Calculated properties

Al3BP3As in Pmm2, +0.75% biaxial strain in the (001) plane; GGA-PBEsol; computed lowest direct bandgap 0.585 eV
Ag3AsS4 (silver thioarsenate) in Pmn21, #31; rev-vdW-DF2; computed lowest direct bandgap 0.279 eV
AsCa2O7V in Cm, #8, +1% uniaxial strain along [100]; DD-r2SCANH; computed lowest direct bandgap 7.131 eV
Cl (chlorine) in P21/c, #14, at 1.5 GPa; HSE06+D3; computed lowest direct bandgap 4.217 eV
CaClI in C2/m, #12, at 0.5 GPa; EV93; computed lowest direct bandgap 4.543 eV
SrC2 (strontium carbide) in C2/m, #12, on the lattice of CaC2; HSE; computed lowest direct bandgap 3.511 eV
Hf2N2S in Immm, -3.6% uniaxial strain along [010]; sX-LDA; computed lowest direct bandgap 2.821 eV
HfK2PbTe4 in P2/m, #10, at 2 GPa; BLYP; computed lowest direct bandgap 0.523 eV
Al3BAs4 in Amm2; LDA+SOC; computed lowest direct bandgap 0.403 eV
Cs2AuI in R-3m; B1WC; computed lowest direct bandgap 3.962 eV
AuCs2F6Li in I4/mmm, #139; r²SCAN (remark: doubtful: two programs disagree under PBEsol); computed lowest direct bandgap 2.350 eV
ordered CdSe0.25Te0.75 in I-42m, #121; HSE; computed lowest direct bandgap 1.438 eV
wolframite indium tantalate in P2/c, #13, +1% uniaxial strain along [010], other dimensions held; GGA-PBEsol; computed lowest direct bandgap 3.794 eV
LiRhSnZr in F-43m, #216, -0.75% biaxial strain in the (001) plane; evGW@r2SCAN; computed lowest direct bandgap 2.195 eV
titanite-type CaGe2O5 in C2/c, #15, +1% biaxial strain in the (001) plane; HSE; computed lowest direct bandgap 4.532 eV
Ba2AlTaO6 (barium aluminum tantalate) in Fm-3m, #225, at 10 GPa; HSE; computed lowest direct bandgap 4.858 eV
AlAuHf in F-43m, #216; rSCAN; computed lowest direct bandgap 0.960 eV
Ba2Mg2Bi2O in P63/mmc; WC; computed lowest direct bandgap 0.748 eV
ordered Hf0.5Zr0.5GeO4 in I-4m2, #119, +1.6% biaxial strain in the (100) plane; DD-r2SCANH; computed lowest direct bandgap 7.173 eV
In2AlGaAs2Sb2 in Pm, +3% biaxial strain in the (001) plane; HSE; computed lowest direct bandgap 0.205 eV
Cs2SrMg2S4 in C2/m, +1.6% biaxial strain in the (001) plane; HSE; computed lowest direct bandgap 3.695 eV; strain energy per atom 2.917 meV atom⁻¹; mean biaxial stress (tension positive) 0.950 GPa
AgC2Rb in P4/mmm, #123; rMS-RPBEl; computed lowest direct bandgap 3.056 eV
ordered In0.25Al0.75P in P-43m, #215, on the lattice of InAl3As4; HSE; computed lowest direct bandgap 2.525 eV
SSe2Sr3 in P-3m1, #164, -0.5% uniaxial strain along [1-100]; optB86b-vdW; computed lowest direct bandgap 2.696 eV